DFT results

Formula; Symmetry; Case; Functional; Remark; Result
La2Mn3Ir3Ge4; P2/m; +1.5% biaxial strain in the (001) plane; PBE; -; "mean density of states in a window of roughly ±0.4 eV centred on EF 0.644 states/eV per atom; spin polarization near EF -37.88 %; max. atomic spin moment ms 2.638 μ_B"
Fe6PtNi5; P4/mmm; +0.8% uniaxial strain along [110]; PBE; -; "mean density of states in a window of roughly ±0.4 eV centred on EF 0.795 states/eV per atom; spin polarization near EF -51.74 %; max. atomic spin moment ms 2.715 μ_B; strain-induced change in total energy 0.321 meV atom⁻¹; longitudinal stress in uniaxial tension (+) or compression (−) 1.106 GPa"
NbTa2TiO8; Immm; under 2 GPa; TPSS; -; mean density of states in a window of roughly ±0.4 eV centred on EF 0.513 states/eV per atom
VLi8O6; R-3; (0001) plane strained biaxially by +1.5%; PBE; doubtful: the average over energy may be far from the value at the Fermi level itself, and can even change the other way; mean density of states in a window of roughly ±0.4 eV centred on EF 0.225 states/eV per atom
NbTaV2O8; Immm; treated as non-magnetic; LDA+U; doubtful; mean density of states in a window of roughly ±0.4 eV centred on EF 0.585 states/eV per atom
W3TaS7Te; Cm; -; r2SCAN+rVV10; -; mean density of states in a window of roughly ±0.4 eV centred on EF 0.224 states/eV per atom
Mn3Fe13; P4/mmm; (001) plane strained biaxially by +0.75%; PBEsol; -; "mean density of states in a window of roughly ±0.4 eV centred on EF 1.118 states/eV per atom; spin polarization near EF 42.05 %; max. atomic spin moment ms 2.228 μ_B; strain-induced change in total energy 1.074 meV atom⁻¹; avg. in-plane stress (+ = tension) 2.302 GPa"
TiPt3S6Se2; P3m1; +1.2% biaxial strain in the (0001) plane; PBE+D3(BJ); doubtful; mean density of states in a window of roughly ±0.4 eV centred on EF 0.237 states/eV per atom
W8SiCN6; Fmm2; -3% uniaxial strain parallel to [100]; PBEsol; -; "mean density of states in a window of roughly ±0.4 eV centred on EF 0.419 states/eV per atom; strain-induced change in total energy 17.65 meV atom⁻¹; longitudinal stress in uniaxial tension (+) or compression (−) -17.24 GPa"
ZrTa2C3; P-3m1; -; revPBE; -; mean density of states in a window of roughly ±0.4 eV centred on EF 0.292 states/eV per atom
ReW3Te8; P-6m2; under 1.5 GPa; rVV10; doubtful; mean density of states in a window of roughly ±0.4 eV centred on EF 0.285 states/eV per atom
MnLiSeTe; Cm; -; PBEsol; -; "mean density of states in a window of roughly ±0.4 eV centred on EF 0.264 states/eV per atom; max. atomic spin moment ms 3.876 μ_B"
PbSi2; P3m1; -; r2SCAN; -; mean density of states in a window of roughly ±0.4 eV centred on EF 0.156 states/eV per atom
Al4Ru8Nb3Ti; R-3m; -; PBE; -; mean density of states in a window of roughly ±0.4 eV centred on EF 0.282 states/eV per atom
VMnNaF6; P4_2nm; +1% (001) biaxial strain, out-of-plane dimension fixed; LAK; doubtful: the run may have ended in a false, metastable or unconverged electronic or spin state; "mean density of states in a window of roughly ±0.4 eV centred on EF 0.343 states/eV per atom; spin polarization near EF 100 %"
NbZr2HfO8; I-4; -2% uniaxial strain parallel to [001]; PBE; doubtful; mean density of states in a window of roughly ±0.4 eV centred on EF 0.327 states/eV per atom
TaCoCu; Cmcm; +3% shear strain between [001] and [010]; PBEsol; -; "mean density of states in a window of roughly ±0.4 eV centred on EF 1.193 states/eV per atom; spin polarization near EF -3.18 %; max. atomic spin moment ms 0.843 μ_B; strain-induced change in total energy 2.855 meV atom⁻¹; τ 2.405 GPa"
Ga2PSb; R3m; -; r2SCAN; -; mean density of states in a window of roughly ±0.4 eV centred on EF 0.032 states/eV per atom
NbMo3S8; Pmm2; -; vdW-DF-C09; -; mean density of states in a window of roughly ±0.4 eV centred on EF 0.244 states/eV per atom
WVS4; P2_1/c; under 5 GPa; r2SCAN; -; "mean density of states in a window of roughly ±0.4 eV centred on EF 0.464 states/eV per atom; spin polarization near EF 69.77 %; max. atomic spin moment ms 2.001 μ_B"
W3MoGeSi7; Amm2; -3% biaxial strain in the (010) plane; r2SCAN; -; "mean density of states in a window of roughly ±0.4 eV centred on EF 0.102 states/eV per atom; strain-induced change in total energy 44.32 meV atom⁻¹; avg. in-plane stress (+ = tension) -18.23 GPa"
Ba4Sb3; I-43d; -; PBEsol; doubtful; mean density of states in a window of roughly ±0.4 eV centred on EF 0.622 states/eV per atom
NbV2TiO8; Pm; -; PBEsol; -; "mean density of states in a window of roughly ±0.4 eV centred on EF 0.321 states/eV per atom; spin polarization near EF 46.19 %; max. atomic spin moment ms 0.924 μ_B"
TiTaO4; P-421m; -2.25% biaxial strain in the (001) plane, other dimensions held; LDA; -; "mean density of states in a window of roughly ±0.4 eV centred on EF 0.537 states/eV per atom; spin polarization near EF 36.94 %; max. atomic spin moment ms 0.592 μ_B"